With LDA, we obtain for Co7Cu (Imm2) a density of states N(E) averaged over approximately E$_{F}$ ± 0.2 eV of 1.011 states/eV per atom, a spin polarisation in the vicinity of the Fermi level of -65.28 % and a maximum local spin moment of 1.575 μ_B.
With LDA, we obtain for Zn$_{2}$AlTe$_{4}$ (P-42m) a density of states N(E) averaged over approximately E$_{F}$ ± 0.4 eV of 0.510 states/eV per atom.
Calculations on Mg$_{3}$VO$_{4}$ (P2/c) with rSCAN yield a calculated max. energy gap near E$_{F}$ of 2.079 eV and a calculated ε(lowest unoccupied) − ε(highest occupied) of 2.079 eV.
With HISS, we obtain for neutral H at an interstitial site (H$_{\mathrm{i}}$) in Ta$_{3}$Si$_{2}$ (P4/mbm) (simulation box of 30 atoms) a density of states N(E) averaged over approximately E$_{F}$ ± 0.4 eV of 0.384 states/eV per atom.
Calculations on Pd$_{2}$Ag$_{7}$(0001) surface (P-31m) (6.9-Å-thick slab) with HSE06 (remark: doubtful) yield a density of states N(E) averaged over approximately E$_{F}$ ± 0.2 eV of 0.373 states/eV per atom.
With r2SCAN, we obtain for SrAuIn$_{3}$ (Fmm2) a calculated E$_{g}$ of 0.00 eV.
Calculations on a neutral N vacancy in RaHN (I4mm) (24-atom cell) with r2SCAN yield an average outward relaxation of the first-neighbor shell around the defect of -0.596 Å and a largest host-atom relaxation distance of 0.596 Å.
Calculations on Mg substituting for Ni (Mg$_{\mathrm{Ni}}$) in Ni$_{3}$N (P6$_{3}$22) (site fraction 1/18) with HSE06 yield a density of states N(E) averaged over approximately E$_{F}$ ± 0.4 eV of 0.313 states/eV per atom.
With HSE06, we obtain for a neutral Se vacancy (site 2 of 2) in MgZn5Se2Te4 (P3m1) (36-atom cell, from the pure elements) (remark: doubtful: it includes the strain energy of another functional's geometry) a defect formation enthalpy ΔH$_{f}$ of 3.53 eV.
With HSE06, we obtain for YBiSe(100) surface (P4/nmm) (10.6-Å-thick slab) (remark: doubtful: it includes the strain energy of another functional's geometry) a surface energy of 0.51 J m-2.
With MS1, we obtain for a neutral Pd vacancy in Rb2PdF3Br (Amm2) (28-atom cell, from the pure elements) (remark: doubtful: it includes the strain energy of another functional's geometry) a defect formation enthalpy ΔH$_{f}$ of 2.99 eV.
Calculations on Ba$_{8}$La(100) surface (I4/mmm) (6.3-Å-thick slab) with MACE-MPA-0 (machine-learned potential) yield a surface energy of 0.32 J m-2.
With PET-OMat-S (machine-learned potential), we obtain for Rh$_{5}$Ge$_{2}$Si(100) surface (Pbam) (5.4-Å-thick slab) a surface energy of 1.56 J m-2.
Calculations on Na2ZnTiSSe3 (Cm) with r2SCAN (remark: doubtful) yield a m$_{h}$* (harmonic average over directions) of 0.994 m_0.
Calculations on the (010) surface of Sc3Mn2PdGe3 (Amm2) (11.3 Å film) with HSE03 (remark: not the ground state) yield a calculated E$_{g}$ of 0.00 eV.
Calculations on ScPdIn$_{2}$(110) surface (C2/m) (11.2-Å-thick slab) with HSE06 yield a work function Φ of 3.89 eV.